With r²SCAN, we obtain for a Zn atom (bonded to 4 O; 3.23 Å from the defect) at interstitial H (charge +1; as a hydroxyl; nearest metals In at 2.6 Å, In at 2.6 Å, Ga at 2.7 Å, In at 3.1 Å and Zn at 3.2 Å) in amorphous 10:1:1 indium-gallium-zinc oxide (remark: not checked against measurements; a learned potential made the glass; without the cell's charged background, about 0.2 eV higher per unit of positive charge; with the core hole its sign may differ) a Zn 1s XPS binding energy shift (initial-state approximation) referenced to the mean of all Zn sites in the defect-free film of 0.02 eV and an initial-state Zn 1s core-level shift (CLS) from the same atom's binding energy in the pristine structure of 0.02 eV.

With r²SCAN, we obtain for a Zn atom (bonded to 3 O and 2 H; to 4 O without the defect; 1.83 Å from the defect) at an O vacancy holding two H (charge 0; as two H on metals; the missing O was bonded to 1 In and 3 Zn; nearest metals Zn at 1.9 Å, Zn at 1.9 Å, In at 2.1 Å, Zn at 2.2 Å and In at 3.6 Å) in amorphous 5:1:6 indium-gallium-zinc oxide (remark: not checked against measurements; a learned potential made the glass; with the core hole its sign may differ) a Zn 1s XPS binding energy shift (initial-state approximation) referenced to the mean of all Zn sites in the defect-free film of 0.57 eV and an initial-state Zn 1s core-level shift (CLS) from the same atom's binding energy in the pristine structure of 0.58 eV.

Calculations on a Zn atom (bonded to 4 O; 3.94 Å from the defect) at an O vacancy (charge 0; the missing O was bonded to 3 In and 1 Zn; nearest metals In at 2.0 Å, In at 2.0 Å, In at 2.7 Å, Zn at 2.7 Å and Zn at 2.9 Å) in amorphous In-Zn-O with In:Zn = 1:3 with r²SCAN (remark: not checked against measurements; a learned potential made the glass; it may ionize in a larger cell; with the core hole its sign may differ) yield a Zn 1s XPS binding energy shift (initial-state approximation) referenced to the mean of all Zn sites in the defect-free film of 0.07 eV and an initial-state Zn 1s core-level shift (CLS) from the same atom's binding energy in the pristine structure of -0.03 eV.

Calculations on a Zn atom (neighbours O at 1.92, 1.95 and 2.02 Å; H at 1.65 Å; nearest metal Zn at 2.99 Å; 1.65 Å from the defect) at an O vacancy holding one H (charge -1; as H on metal; the missing O was bonded to 1 In, 2 Ga and 1 Zn; nearest metals Ga at 1.7 Å, Ga at 1.7 Å, Zn at 1.9 Å, In at 2.6 Å and Ga at 3.2 Å) in amorphous 1:3:6 indium-gallium-zinc oxide with r²SCAN (remark: not checked against measurements; a learned potential made the glass; metals trap two of the electrons, and in HSE06 such forms are almost never as stable as charge +1; without the cell's charged background, about 0.2 eV higher per unit of positive charge; with the core hole its sign may differ) yield a Zn 1s XPS binding energy shift (initial-state approximation) referenced to the mean of all Zn sites in the defect-free film of 0.38 eV and an initial-state Zn 1s core-level shift (CLS) from the same atom's binding energy in the pristine structure of 0.27 eV.

With r²SCAN, we obtain for a Zn atom (bonded to 4 O; to 5 O without the defect; 1.90 Å from the defect) at an O vacancy (charge 0; the missing O was bonded to 3 In and 1 Zn; nearest metals Zn at 1.9 Å, In at 2.0 Å, In at 2.1 Å, In at 2.3 Å and In at 3.7 Å) in amorphous In-Ga-Zn oxide (In:Ga:Zn = 4:1:1) (remark: not checked against measurements; a learned potential made the glass; it may ionize in a larger cell; with the core hole its sign may differ) a Zn 1s XPS binding energy shift (initial-state approximation) referenced to the mean of all Zn sites in the defect-free film of 0.84 eV and an initial-state Zn 1s core-level shift (CLS) from the same atom's binding energy in the pristine structure of 0.33 eV.

Calculations on a Zn atom (neighbours O at 1.95, 1.98 and 2.07 Å; H at 1.58 Å; nearest metal Zn at 2.81 Å; 1.58 Å from the defect) at an O vacancy holding one H (charge -1; as H on metal; the missing O was bonded to 1 In and 2 Zn; nearest metals Zn at 1.6 Å, Zn at 1.9 Å, In at 2.0 Å, Zn at 3.0 Å and Zn at 3.1 Å) in amorphous 1:1:2 indium-gallium-zinc oxide with r²SCAN (remark: not checked against measurements; a learned potential made the glass; it may ionize in a larger cell; metals trap two of the electrons, and in HSE06 such forms are almost never as stable as charge +1; without the cell's charged background, about 0.2 eV higher per unit of positive charge; with the core hole its sign may differ) yield a Zn 1s XPS binding energy shift (initial-state approximation) referenced to the mean of all Zn sites in the defect-free film of 0.60 eV and an initial-state Zn 1s core-level shift (CLS) from the same atom's binding energy in the pristine structure of 0.38 eV.

With r²SCAN, we obtain for a Zn atom (bonded to 3 O and 1 H; to 4 O without the defect; 1.65 Å from the defect) at an O vacancy holding one H (charge -1; as H on metal; the missing O was bonded to 1 Ga and 2 Zn; nearest metals Zn at 1.6 Å, Ga at 1.7 Å, Zn at 2.1 Å, Zn at 2.8 Å and Zn at 3.7 Å) in underdense amorphous InGaZnO$_4$ of density 5.24 g/cm³ (remark: not checked against measurements; a learned potential made the glass; it may ionize in a larger cell; metals trap two of the electrons, and in HSE06 such forms are almost never as stable as charge +1; without the cell's charged background, about 0.2 eV higher per unit of positive charge; with the core hole its sign may differ) a Zn 1s XPS binding energy shift (initial-state approximation) referenced to the mean of all Zn sites in the defect-free film of 0.07 eV and an initial-state Zn 1s core-level shift (CLS) from the same atom's binding energy in the pristine structure of -0.19 eV.

With r²SCAN, we obtain for a Zn atom (bonded to 4 O; 3.51 Å from the defect) at an O vacancy (charge 0; the missing O was bonded to 2 In and 2 Zn; nearest metals Zn at 1.7 Å, In at 1.8 Å, In at 2.1 Å, Zn at 2.9 Å and Zn at 3.5 Å) in amorphous In-Zn-O with In:Zn = 1:2 (remark: not checked against measurements; a learned potential made the glass; it may ionize in a larger cell; with the core hole its sign may differ) a Zn 1s XPS binding energy shift (initial-state approximation) referenced to the mean of all Zn sites in the defect-free film of -0.15 eV and an initial-state Zn 1s core-level shift (CLS) from the same atom's binding energy in the pristine structure of -0.12 eV.